compound & space group & case & method & remark & result \\
\hline
Al₂Ga₄Se₃S₃ & Cm, no. 8 & - & LDA & - & hole mass (harmonic mean over directions) 0.353 m_e \\
W₂MoS₆ & Cm, no. 8 & two-dimensional (2D) nanosheet, 2L & rVV10 & doubtful & electron affinity 4.09 eV \\
MoSi2-type Au2Al & I4/mmm & (001) surface, 13.1 Å film & PBEsol & - & surface energy 1.48 J/m² \\
GaAlO₃ & Cm, no. 8 & - & PW91 & - & volume 10.3 Å³ per atom \\